Simulation summary

Crystal & Space group & Theory & ρ [g cm⁻³] & Nearest-neighbor distance averaged over all atoms [angstrom] & Mean distance between the titanium site and the 6 closest atoms [angstrom] & experimental value \\
\hline
cubic Cs2TiCl6 (cesium hexachlorotitanate) & Fm-3m, No. 225 & GGA-PBEsol & 3.293 & 2.626 & 2.344 & density 3.28 g/cm³ (298 K) \\